Relaxed structures from a DFT study of Ge on Si's site near the interface of HfO2/SiO2 on Si(001)

They can include metastable forms and reference structures, such as a clean host or a free molecule. Learned potentials proposed many of the starting structures, and made any amorphous part.

A periodic cell (GeH4Hf33O130Si121), relaxed in r2SCAN:
289
Lattice="10.8885 0 0 0 10.8885 0 1.0762 -0.3654 37.9438" pbc="T T T"
O 2.843 2.744 0.138
O 8.301 8.126 0.187
Si 9.454 9.272 0.245
Si 4.026 3.865 0.276
Si 1.585 1.742 0.411
Si 1.994 7.048 0.359
Si 4.088 9.391 0.389
Si 7.508 1.804 0.544
Si 7.194 6.974 0.483
Si 9.176 3.589 0.58
Si 0.234 8.154 1.522
Si 2.82 0.059 1.593
Si 5.67 2.789 1.63
Si 8.481 0.032 1.694
Si 3.024 5.475 1.709
Si 5.621 8.206 1.717
Si 0.091 2.78 1.838
Si 8.304 5.393 1.781
Si 4.262 1.391 2.953
Si 9.775 6.808 2.978
Si 1.518 9.544 2.976
Si 7.021 9.589 3.019
Si 6.917 4.116 3.138
Si 1.549 4.176 3.053
Si 4.332 6.823 3.111
Si 9.772 1.312 3.177
Si 8.39 8.184 4.342
Si 5.619 0.044 4.36
Si 8.336 2.724 4.423
Si 2.918 2.755 4.352
Si 0.203 5.51 4.422
Si 2.9 8.209 4.367
Si 0.246 -0.035 4.471
Si 5.636 5.484 4.512
Si 4.27 9.566 5.741
Si 1.593 1.393 5.765
Si 6.964 1.383 5.761
Si 4.237 4.103 5.778
Si 9.718 4.114 5.754
Si 1.552 6.87 5.763
Si 7.045 6.859 5.78
Si 9.718 9.518 5.769
Si 2.937 0.044 7.138
Si 8.346 0.018 7.088
Si 5.619 2.753 7.117
Si 11.089 2.753 7.107
Si 2.894 5.495 7.109
Si 8.378 5.476 7.142
Si 5.647 8.214 7.112
Si 11.076 8.187 7.142
Si 9.699 1.386 8.446
Si 4.293 1.409 8.507
Si 1.545 4.142 8.468
Si 6.98 4.111 8.474
Si 4.274 6.838 8.464
Si 9.727 6.837 8.517
Si 1.549 9.562 8.477
Si 7.007 9.575 8.48
Si 11.041 0.02 9.81
Si 5.674 0.054 9.847
Si 8.331 2.732 9.82
Si 2.932 2.815 9.822
Si 5.621 5.473 9.833
Si 2.932 8.213 9.828
Si 11.084 5.472 9.861
Si 8.348 8.21 9.854
Si 1.536 1.422 11.072
Si 9.671 4.103 11.163
Si 6.959 6.847 11.186
Si 1.572 6.853 11.191
Si 4.323 9.573 11.175
Si 9.685 9.58 11.238
Si 7.004 1.398 11.26
Si 4.291 4.14 11.257
Si 2.946 0.129 12.395
Si 11.042 2.704 12.445
Si 8.31 5.476 12.514
Si 11.094 8.214 12.536
Si 5.652 2.763 12.638
Si 2.944 5.553 12.596
Si 5.645 8.21 12.596
Si 8.31 0.011 12.668
Si 1.509 4.1 13.732
Si 1.639 9.645 13.728
Si 9.696 6.839 13.839
Si 4.252 1.366 13.933
Si 9.745 1.376 13.933
Si 6.992 4.163 13.995
Si 4.236 6.953 14.04
Si 6.961 9.528 14.092
Si 0.531 0.235 15.14
Si 2.603 2.576 15.094
Si 10.887 5.255 15.056
Si 8.688 3.031 15.194
Si 3.256 8.813 15.199
Si 5.072 10.439 15.217
Si 5.845 5.8 15.298
Si 8.21 7.889 15.329
O 1.542 1.436 15.588
O 9.796 4.16 15.668
O 7.048 6.816 15.748
H 0.735 5.932 16.148
O 8.117 2.303 16.545
O 3.005 3.345 16.468
H 5.368 -0.039 16.62
O 11.188 10.321 16.552
O 5.136 5.383 16.703
O 8.993 8.209 16.735
O 2.468 8.694 16.667
Si 1.289 9.446 17.513
Si 2.504 3.502 18.002
O 6.401 3.544 18.045
O 1.008 4.174 18.05
Si 7.852 2.83 18.051
O 9.928 6.093 18.078
Si 9.733 7.698 18.087
Si 5.275 4.706 18.156
O 11.195 8.376 18.227
O 9.191 3.634 18.492
O 2.012 10.36 18.635
O 2.478 2.061 18.713
O 3.774 4.306 18.656
Si 10.456 4.67 18.688
O 7.608 1.57 19.032
O 5.915 5.693 19.268
O 8.754 8.198 19.328
Si 1.967 0.8 19.565
O 11.267 1.093 19.885
O 6.47 10.184 19.973
Si 7.328 0.638 20.288
O 10.732 4.836 20.251
O 8.945 0.054 20.549
Si 6.438 5.38 20.774
Ge 9.029 9.052 20.811
O 2.805 0.615 20.922
O 7.902 4.779 21.021
Si 10.272 1.014 21.12
O 6.422 6.892 21.414
O 10.562 8.845 21.401
Hf 5.784 8.917 21.357
O 5.401 4.329 21.482
O 3.248 5.761 21.65
O 3.984 8.245 21.638
O 6.944 1.293 21.674
O 9.894 2.414 21.835
Hf 9.742 4.553 21.892
O 7.78 8.924 22.074
O 3.028 3.134 22.19
Si 3.974 4.427 22.207
O 1.486 7.627 22.243
Si 2.977 7.188 22.347
O 10.791 0.214 22.406
O 5.152 10.404 22.619
O 9.466 6.443 22.655
Hf 3.22 1.06 22.824
O 11.422 4.716 23.105
Hf 0.662 9.202 23.143
Hf 7.629 6.984 23.233
O 2.516 9.965 23.333
Hf 6.519 0.844 23.632
O 1.568 1.808 23.6
O 4.934 2.026 23.742
O 3.929 4.699 23.842
O 6.769 5.274 23.862
O 5.798 7.781 23.912
Hf 10.408 1.587 24.012
O 8.355 1.789 24.017
O 3.35 7.284 24.015
O 9.155 4.326 24.122
Hf 1.931 3.803 24.178
Hf 4.342 9.283 24.253
Hf 10.367 5.982 24.646
O 11.407 7.848 24.688
O 10.683 -0.229 24.794
O 8.638 7.459 24.874
O 6.215 10.129 24.91
Hf 7.55 3.562 24.964
Hf 5.115 6.011 24.96
O 3.725 0.326 25.151
O 11.149 2.991 25.309
O 1.358 5.48 25.41
O 6.6 1.635 25.659
O 5.65 4.094 25.8
O 2.782 2.989 25.913
Hf 4.634 2.264 26.014
Hf 2.096 7.293 25.968
O 3.69 8.722 26.099
O 6.62 6.346 26.408
O 3.751 6.012 26.47
O 9.787 6.018 26.595
O 8.615 9.726 26.563
Hf 10.517 10.418 26.809
Hf 6.818 10.613 26.795
O 8.003 3.719 26.885
Hf 8.288 7.562 26.85
O 1.254 9.096 26.91
O 1.492 0.754 26.95
O 9.947 1.457 27.048
Hf 3.027 10.431 26.975
Hf 0.986 2.687 27.184
O 4.792 0.655 27.44
O 6.476 8.798 27.63
Hf 6.495 4.835 27.811
O 5.052 3.238 28.047
O 1.866 6.867 28.05
O 9.938 7.914 28.113
O 10.429 3.903 28.207
O 7.365 1.027 28.257
O 2.344 3.742 28.326
Hf 8.893 2.492 28.385
Hf 3.281 5.521 28.457
O 8.012 6.073 28.546
Hf 9.958 5.833 28.747
O 5.18 6.246 28.862
O 2.78 9.645 28.92
O 10.612 10.33 28.906
Hf 11.69 8.506 29.011
Hf 5.675 1.701 29.255
O 0.936 1.866 29.387
O 7.268 3.415 29.407
Hf 5.741 8.215 29.413
O 5.447 10.424 29.784
O 3.745 1.456 29.899
O 11.092 6.899 30.14
Hf 2.387 2.933 30.225
O 9.291 1.888 30.288
O 2.945 5.067 30.375
O 7.35 8.099 30.396
Hf 10.895 0.488 30.61
Hf 3.612 10.319 30.56
O 9.526 4.649 30.74
O 4.381 8.396 30.902
O 0.893 9.346 30.918
O 5.826 2.506 31.245
Hf 7.914 3.238 31.388
O 1.959 0.832 31.626
O 1.053 3.679 31.644
Si 10.568 4.481 31.954
Si 7.697 8.366 31.953
O 3.48 3.344 32.108
O 7.07 4.922 32.081
Hf 11.152 7.835 32.149
O 9.16 7.812 32.219
O 9.872 0.097 32.3
O 2.383 7.186 32.275
O 7.464 9.925 32.284
Si 4.826 2.58 32.532
Hf 2.499 5.162 32.458
O 7.777 1.685 32.609
O 11.223 5.783 32.639
O 3.226 9.813 32.718
O 6.488 7.575 32.798
Si 8.386 0.231 32.913
O 4.271 1.093 32.916
Si 2.757 0.452 33.015
O 4.716 5.915 32.957
Hf 4.051 7.917 32.976
O 9.752 3.564 33.057
Si 6.365 5.914 33.108
O 5.438 3.307 33.858
O 11.189 8.701 33.935
O 1.927 0.75 34.332
O 2.424 5.177 34.423
O 8.212 0.047 34.536
O 7.173 5.803 34.521
Si 9.967 3.416 34.716
O 3.4 7.593 34.831
O 11.492 2.86 35.061
O 8.77 2.488 35.242
O 9.245 7.445 35.243
O 3.471 2.533 35.334
O 9.626 4.889 35.276
Si 1.943 1.943 35.442
Si 5.097 2.794 35.382
Si 2.422 6.428 35.443
Si 10.742 8.12 35.361
O 6.176 1.564 35.541
Si 8.476 6.036 35.473
Si 7.787 1.227 35.552
O 11.805 6.96 35.739
O 5.422 3.813 36.616
O 10.793 9.215 36.593
O 1.845 1.266 36.912
O 2.851 5.867 36.911
O 7.859 5.978 36.976
O 8.148 0.769 37.051
H 5.81 9.596 37.12
H 10.744 3.652 37.2
O 4.081 7.89 37.861

A periodic cell (GeH4Hf33O130Si121, charge -1, net moment 1 μB), relaxed in r2SCAN:
289
Lattice="10.8885 0 0 0 10.8885 0 1.0762 -0.3654 37.9438" pbc="T T T"
O 2.896 2.733 0.167
O 8.352 8.118 0.204
Si 9.5 9.27 0.236
Si 4.072 3.864 0.276
Si 2.035 7.04 0.342
Si 1.629 1.74 0.427
Si 4.139 9.383 0.392
Si 7.549 1.804 0.549
Si 7.233 6.975 0.486
Si 9.226 3.587 0.592
Si 0.285 8.152 1.517
Si 2.872 0.052 1.598
Si 5.721 2.794 1.641
Si 8.533 0.029 1.692
Si 3.069 5.474 1.704
Si 5.672 8.206 1.73
Si 8.351 5.392 1.785
Si 0.141 2.779 1.855
Si 4.319 1.385 2.958
Si 9.831 6.804 2.979
Si 1.573 9.534 2.979
Si 7.081 9.586 3.026
Si 6.972 4.113 3.148
Si 1.608 4.172 3.061
Si 4.383 6.815 3.114
Si 9.824 1.302 3.183
Si 8.452 8.179 4.35
Si 5.68 0.041 4.367
Si 2.978 2.749 4.36
Si 8.395 2.717 4.429
Si 0.263 5.506 4.427
Si 2.958 8.202 4.372
Si 0.306 -0.042 4.475
Si 5.691 5.481 4.519
Si 4.336 9.556 5.746
Si 1.657 1.383 5.772
Si 7.029 1.376 5.771
Si 4.301 4.094 5.787
Si 9.784 4.104 5.76
Si 7.108 6.85 5.788
Si 1.618 6.86 5.77
Si 9.785 9.509 5.779
Si 3.006 0.033 7.144
Si 8.417 0.012 7.097
Si 0.267 2.742 7.116
Si 5.688 2.746 7.127
Si 2.963 5.489 7.121
Si 8.446 5.464 7.147
Si 5.715 8.208 7.121
Si 0.259 8.175 7.151
Si 4.365 1.396 8.512
Si 9.772 1.375 8.463
Si 1.615 4.131 8.476
Si 7.055 4.096 8.485
Si 4.35 6.827 8.478
Si 9.8 6.821 8.522
Si 1.628 9.544 8.486
Si 7.084 9.564 8.488
Si 11.119 -0.002 9.816
Si 8.405 2.722 9.842
Si 3.007 2.805 9.825
Si 5.707 5.465 9.846
Si 3.01 8.199 9.849
Si 5.754 0.046 9.853
Si 11.153 5.456 9.873
Si 8.429 8.197 9.859
Si 1.614 1.406 11.067
Si 9.743 4.096 11.191
Si 1.644 6.832 11.204
Si 7.056 6.835 11.201
Si 4.418 9.562 11.187
Si 7.083 1.377 11.28
Si 4.375 4.126 11.257
Si 9.771 9.553 11.25
Si 3.038 0.126 12.387
Si 11.114 2.672 12.444
Si 5.735 2.759 12.648
Si 3.024 5.53 12.596
Si 8.398 5.48 12.562
Si 5.755 8.201 12.609
Si 11.173 8.187 12.565
Si 8.399 -0.022 12.679
Si 1.598 4.052 13.714
Si 1.74 9.633 13.708
Si 9.822 1.345 13.943
Si 4.341 1.355 13.935
Si 9.802 6.819 13.922
Si 7.064 4.157 14.021
Si 4.328 6.941 14.018
Si 7.09 9.492 14.134
Si 0.617 0.192 15.131
Si 2.677 2.542 15.103
Si 11.005 5.188 15.076
Si 8.755 2.999 15.205
Si 3.396 8.828 15.153
Si 5.198 10.44 15.2
Si 5.89 5.791 15.323
Si 8.311 7.841 15.451
O 1.625 1.39 15.599
O 9.911 4.083 15.653
O 7.108 6.787 15.771
H 0.926 5.81 16.145
O 8.138 2.302 16.538
O 3.058 3.354 16.452
O 11.263 10.211 16.503
H 5.451 -0.05 16.614
O 2.675 8.762 16.644
O 5.105 5.445 16.705
O 9.022 8.074 16.921
Si 1.398 9.363 17.458
O 10.08 5.826 17.885
Si 2.63 3.409 18.021
O 6.609 3.816 17.997
O 0.555 8.099 18.012
Si 7.88 2.82 18.062
Si 9.969 7.42 18.081
O 1.133 4.037 18.193
Si 5.346 4.808 18.176
O 2.616 1.907 18.587
O 9.314 3.42 18.552
O 3.904 4.21 18.669
Si 10.538 4.502 18.741
O 1.925 10.263 18.682
O 7.349 1.595 18.936
O 5.844 5.893 19.268
Si 1.958 0.774 19.525
O 9.441 7.679 19.615
O 11.307 1.203 19.846
O 6.437 10.165 19.834
Si 7.335 0.596 20.203
O 10.653 4.867 20.288
O 8.932 0.238 20.382
Si 6.411 5.632 20.784
Ge 10.46 8.522 20.816
O 2.805 0.614 20.865
O 7.773 4.805 20.904
Si 10.199 1.025 21.004
Hf 5.646 9.08 21.261
O 6.605 7.17 21.373
O 3.826 8.236 21.372
O 5.235 4.802 21.539
O 6.776 1.237 21.559
O 2.802 5.848 21.611
O 9.861 2.431 21.778
O 1.127 7.961 21.776
Hf 9.535 4.517 21.886
Si 2.657 7.387 22.1
O 3.014 3.241 22.161
Si 3.774 4.657 22.172
O 10.746 0.201 22.279
O 9.611 8.68 22.353
O 7.117 9.517 22.58
O 4.768 10.438 22.577
Hf 3.122 1.071 22.761
O 9.148 6.251 22.828
O 11.282 4.786 23.1
Hf 7.709 7.65 23.177
O 2.278 10.029 23.328
Hf 6.513 0.575 23.463
O 1.451 1.909 23.49
Hf 11.277 9.444 23.48
O 4.883 1.922 23.675
O 2.899 7.517 23.744
O 3.777 4.885 23.814
O 8.268 1.501 23.934
Hf 10.27 1.823 23.862
O 5.618 7.622 23.925
O 9.163 3.859 23.996
O 6.799 5.042 24.001
Hf 1.848 3.87 24.141
Hf 4.157 9.221 24.186
Hf 10.211 5.937 24.648
O 11.238 7.781 24.665
O 10.589 -0.078 24.81
O 8.53 7.612 24.946
Hf 7.461 3.386 24.964
Hf 5.256 5.865 24.964
O 5.961 10.05 24.969
O 3.528 0.302 25.098
O 11.099 3.015 25.312
O 1.225 5.469 25.412
O 6.543 1.538 25.579
Hf 4.514 2.134 25.71
O 2.723 2.999 25.841
Hf 2.021 7.254 25.934
O 5.535 3.943 25.954
O 3.556 8.714 26.045
O 3.69 6.034 26.381
O 6.593 6.317 26.484
O 9.617 5.964 26.573
O 8.535 9.801 26.588
Hf 6.717 -0.239 26.762
O 1.157 9.116 26.848
Hf 10.434 10.468 26.84
O 7.92 3.682 26.897
Hf 8.192 7.598 26.909
Hf 2.948 10.44 26.937
O 1.42 0.767 26.988
O 9.892 1.487 27.083
Hf 0.92 2.705 27.15
O 4.656 0.805 27.376
O 6.427 8.814 27.624
Hf 6.472 4.843 27.906
O 1.833 6.857 28.003
O 9.912 7.9 28.058
O 7.218 1.1 28.24
O 10.358 3.903 28.215
O 2.235 3.774 28.284
Hf 8.822 2.5 28.393
Hf 3.329 5.488 28.384
O 4.866 3.617 28.503
O 7.983 6.087 28.635
Hf 9.92 5.831 28.73
O 5.137 6.37 28.857
O 2.739 9.616 28.87
O 10.566 10.316 28.917
Hf 11.679 8.49 28.958
Hf 5.548 1.818 29.234
O 0.894 1.886 29.429
O 7.259 3.449 29.443
Hf 5.682 8.298 29.416
O 5.323 10.455 29.725
O 3.663 1.465 29.922
O 11.043 6.929 30.123
Hf 2.36 3 30.173
O 9.237 1.86 30.302
O 2.839 5.149 30.323
O 7.317 8.19 30.381
Hf 3.499 10.321 30.542
Hf 10.87 0.498 30.605
O 9.527 4.626 30.771
O 4.341 8.446 30.937
O 0.952 9.352 30.881
O 5.846 2.439 31.269
Hf 7.914 3.225 31.401
O 1.914 0.822 31.664
O 1.074 3.687 31.673
Si 7.688 8.41 31.934
O 3.534 3.42 32.024
Si 10.582 4.485 31.972
O 7.063 4.914 32.099
Hf 11.151 7.856 32.109
O 9.156 7.863 32.191
O 9.875 0.082 32.314
O 2.377 7.224 32.291
O 7.446 9.959 32.317
Hf 2.514 5.201 32.412
Si 4.817 2.601 32.522
O 11.223 5.812 32.621
O 7.814 1.715 32.686
O 6.499 7.592 32.785
O 3.222 9.842 32.763
Si 8.398 0.242 32.939
Si 2.727 0.47 33.038
O 4.215 1.158 32.968
O 4.719 5.947 32.953
Hf 4.049 7.955 32.977
O 9.789 3.575 33.099
Si 6.368 5.936 33.099
O 5.426 3.328 33.858
O 11.195 8.699 33.922
O 1.911 0.767 34.37
O 2.426 5.187 34.398
O 7.175 5.83 34.523
O 8.245 0.047 34.568
Si 9.99 3.434 34.746
O 3.406 7.608 34.846
O 11.511 2.888 35.121
O 8.804 2.498 35.292
O 9.629 4.904 35.309
O 9.253 7.46 35.254
Si 10.758 8.12 35.346
O 3.484 2.548 35.375
Si 5.111 2.804 35.377
Si 2.431 6.43 35.423
O 6.198 1.58 35.542
Si 1.956 1.959 35.471
Si 8.479 6.054 35.473
Si 7.809 1.239 35.562
O 11.814 6.959 35.744
O 5.451 3.816 36.621
O 10.819 9.216 36.587
O 1.873 1.272 36.944
O 2.869 5.868 36.899
O 7.865 5.999 36.985
O 8.151 0.775 37.071
H 5.866 9.587 37.128
H 10.805 3.666 37.222
O 4.138 7.876 37.867

A periodic cell (GeH4Hf33O130Si121), relaxed in HSE06:
289
Lattice="10.8885 0 0 0 10.8885 0 1.0762 -0.3654 37.9438" pbc="T T T"
O 2.897 2.723 0.165
O 8.36 8.109 0.22
Si 4.069 3.854 0.288
Si 9.5 9.264 0.265
Si 1.635 1.731 0.436
Si 2.042 7.055 0.366
Si 4.144 9.389 0.423
Si 7.236 6.975 0.509
Si 7.545 1.804 0.585
Si 9.22 3.579 0.626
Si 0.29 8.156 1.543
Si 2.876 0.056 1.624
Si 8.532 0.024 1.714
Si 5.716 2.796 1.665
Si 3.072 5.472 1.713
Si 8.353 5.393 1.807
Si 5.677 8.206 1.752
Si 0.148 2.773 1.865
Si 4.321 1.388 2.982
Si 9.836 6.804 2.998
Si 1.579 9.538 3.002
Si 7.085 9.583 3.05
Si 1.612 4.17 3.072
Si 4.39 6.809 3.127
Si 9.832 1.298 3.196
Si 6.974 4.115 3.167
Si 5.688 0.043 4.384
Si 8.404 2.718 4.438
Si 2.984 2.755 4.377
Si 0.272 5.505 4.44
Si 2.969 8.202 4.383
Si 8.461 8.181 4.369
Si 0.314 -0.04 4.494
Si 5.699 5.484 4.537
Si 1.665 1.387 5.787
Si 7.041 1.378 5.782
Si 4.309 4.097 5.803
Si 9.794 4.104 5.77
Si 1.63 6.861 5.78
Si 7.118 6.852 5.804
Si 9.796 9.512 5.796
Si 4.346 9.557 5.758
Si 8.43 0.019 7.11
Si 0.278 2.747 7.128
Si 5.701 2.75 7.135
Si 2.977 5.496 7.133
Si 5.728 8.213 7.134
Si 3.019 0.037 7.153
Si 8.46 5.467 7.157
Si 0.275 8.178 7.16
Si 4.381 1.399 8.52
Si 9.785 1.382 8.476
Si 1.63 4.137 8.483
Si 7.069 4.1 8.492
Si 4.365 6.835 8.491
Si 9.817 6.825 8.529
Si 1.645 9.548 8.494
Si 7.1 9.568 8.497
Si 11.136 0.002 9.821
Si 3.027 2.813 9.828
Si 5.774 0.053 9.859
Si 8.42 2.732 9.852
Si 0.285 5.464 9.878
Si 5.729 5.473 9.851
Si 3.029 8.211 9.861
Si 8.45 8.202 9.864
Si 1.633 1.411 11.063
Si 9.76 4.112 11.194
Si 1.662 6.842 11.21
Si 7.08 6.84 11.208
Si 4.444 9.572 11.196
Si 7.102 1.382 11.289
Si 4.398 4.133 11.257
Si 9.791 9.558 11.257
Si 3.064 0.144 12.385
Si 11.128 2.677 12.43
Si 3.053 5.542 12.589
Si 8.431 5.499 12.576
Si 5.79 8.212 12.614
Si 11.19 8.194 12.573
Si 8.42 -0.019 12.685
Si 5.76 2.772 12.652
Si 1.611 4.065 13.684
Si 1.772 9.638 13.695
Si 9.85 1.349 13.937
Si 4.361 1.374 13.937
Si 7.106 4.159 14.023
Si 9.823 6.84 13.955
Si 4.367 6.945 14.012
Si 7.122 9.493 14.15
Si 0.651 0.196 15.114
Si 2.679 2.562 15.08
Si 11.033 5.19 15.067
Si 3.435 8.834 15.127
Si 8.798 3.001 15.212
Si 5.223 10.451 15.184
Si 5.94 5.798 15.31
Si 8.34 7.857 15.512
O 1.644 1.402 15.58
O 9.946 4.088 15.66
O 7.137 6.796 15.805
H 0.955 5.785 16.151
O 2.995 3.413 16.428
O 11.308 10.218 16.491
H 5.463 -0.05 16.603
O 8.221 2.306 16.572
O 2.722 8.766 16.624
O 5.151 5.4 16.679
O 9.029 8.087 17.009
Si 1.445 9.362 17.427
O 10.112 5.859 17.916
Si 2.625 3.423 18
O 6.617 3.753 18.012
O 0.612 8.103 17.99
Si 7.92 2.805 18.081
Si 5.363 4.757 18.138
Si 10.034 7.455 18.128
O 1.144 4.05 18.291
O 2.634 1.908 18.524
O 9.319 3.459 18.63
O 3.916 4.192 18.645
O 1.974 10.255 18.66
Si 10.547 4.545 18.771
O 7.409 1.579 18.972
O 5.861 5.826 19.251
Si 2.013 0.769 19.467
O 9.599 7.714 19.695
O 11.379 1.206 19.847
O 6.526 10.108 19.844
Si 7.431 0.533 20.194
O 10.617 4.982 20.323
O 9.024 0.211 20.356
O 2.888 0.633 20.795
Si 6.363 5.546 20.766
Si 10.265 1.002 20.978
O 7.733 4.745 20.98
Ge 10.203 7.577 21.312
Hf 5.66 9.063 21.253
O 6.5 7.081 21.368
O 5.203 4.682 21.503
O 3.808 8.239 21.471
O 6.897 1.112 21.593
O 2.817 5.821 21.566
O 1.078 7.803 21.736
O 9.893 2.408 21.764
Hf 9.509 4.408 21.876
O 2.97 3.212 22.147
Si 3.744 4.612 22.136
Si 2.64 7.329 22.113
O 10.835 0.274 22.299
O 9.718 8.911 22.274
O 9.324 6.456 22.405
O 4.8 10.458 22.564
Hf 3.134 1.066 22.687
O 7.032 9.295 22.666
O 11.25 4.77 23.086
O 2.299 10.025 23.218
Hf 7.364 7.342 23.304
Hf 11.282 9.43 23.399
Hf 6.519 0.567 23.487
O 1.484 1.891 23.527
O 4.892 1.88 23.629
O 3.721 4.878 23.77
O 2.824 7.495 23.753
Hf 10.324 1.679 23.867
O 8.275 1.752 23.925
O 6.76 5.378 23.884
O 9.02 4.282 23.981
O 5.461 7.623 24.049
Hf 1.814 3.845 24.127
Hf 4.078 9.251 24.145
Hf 10.221 5.923 24.668
O 11.226 7.794 24.651
O 10.563 -0.132 24.784
Hf 7.424 3.482 24.946
O 8.559 7.433 24.87
Hf 5.102 5.843 25.01
O 5.91 10.071 24.973
O 3.482 0.293 25.079
O 11.02 3.002 25.266
O 1.197 5.458 25.416
O 6.551 1.535 25.546
Hf 4.492 2.081 25.662
O 5.505 3.91 25.672
O 2.702 2.985 25.824
Hf 1.957 7.274 25.947
O 3.482 8.724 26.016
O 3.631 6.039 26.408
O 6.576 6.258 26.473
O 8.512 9.756 26.516
O 9.66 5.967 26.598
Hf 6.688 10.629 26.758
O 1.38 0.761 26.95
O 7.847 3.69 26.877
Hf 8.208 7.562 26.866
O 1.12 9.113 26.868
Hf 2.908 10.434 26.943
Hf 10.396 10.451 26.852
O 9.865 1.476 27.068
Hf 0.89 2.701 27.136
O 4.645 0.78 27.337
O 6.444 8.783 27.61
Hf 6.493 4.907 27.988
O 1.797 6.85 28.017
O 9.886 7.904 28.059
O 7.199 1.104 28.212
O 10.329 3.896 28.193
O 2.216 3.755 28.284
Hf 8.798 2.495 28.384
O 4.899 3.613 28.375
Hf 3.291 5.476 28.414
O 7.995 6.127 28.64
Hf 9.937 5.835 28.75
O 5.122 6.364 28.865
O 2.697 9.647 28.883
O 10.527 10.317 28.904
Hf 11.646 8.498 28.978
Hf 5.542 1.838 29.206
O 0.864 1.876 29.41
O 7.258 3.464 29.442
Hf 5.697 8.313 29.422
O 5.323 10.455 29.677
O 3.665 1.482 29.885
O 11.034 6.924 30.124
Hf 2.321 2.977 30.191
O 9.205 1.854 30.276
O 2.833 5.106 30.324
O 7.315 8.209 30.4
Hf 3.518 10.339 30.538
Hf 10.841 0.49 30.608
O 9.53 4.615 30.777
O 4.344 8.468 30.921
O 11.761 9.355 30.885
O 5.829 2.458 31.244
Hf 7.905 3.225 31.42
O 1.909 0.827 31.632
O 1.061 3.68 31.687
O 3.516 3.405 32.028
Si 10.574 4.479 31.99
Si 7.686 8.409 31.956
O 7.055 4.913 32.109
Hf 11.14 7.853 32.146
O 9.15 7.853 32.194
O 9.856 0.11 32.314
O 2.38 7.21 32.273
O 7.447 9.953 32.342
Hf 2.51 5.19 32.444
Si 4.808 2.59 32.513
O 11.225 5.806 32.621
O 7.789 1.708 32.672
O 3.191 9.838 32.725
O 6.492 7.588 32.787
O 4.21 1.129 32.903
Si 8.386 0.247 32.959
Si 2.713 0.469 33.019
O 4.72 5.952 32.958
Hf 4.04 7.952 32.98
O 9.779 3.575 33.11
Si 6.368 5.936 33.117
O 5.412 3.297 33.853
O 11.175 8.697 33.939
O 1.906 0.776 34.346
O 2.431 5.209 34.409
O 7.179 5.836 34.531
O 8.244 0.058 34.58
Si 9.988 3.428 34.767
O 3.401 7.622 34.832
O 11.51 2.878 35.124
O 8.8 2.492 35.288
O 9.62 4.897 35.315
O 9.255 7.452 35.263
O 3.482 2.528 35.356
Si 5.107 2.787 35.386
Si 2.437 6.449 35.442
Si 10.751 8.122 35.374
O 6.199 1.57 35.538
Si 1.956 1.945 35.477
Si 8.477 6.052 35.497
Si 7.809 1.239 35.589
O 11.818 6.967 35.739
O 5.444 3.796 36.624
O 10.818 9.209 36.61
O 1.888 1.253 36.941
O 2.88 5.9 36.908
O 7.868 6.003 37.001
O 8.15 0.793 37.093
H 10.773 3.638 37.24
H 5.867 9.596 37.157
O 4.141 7.89 37.891
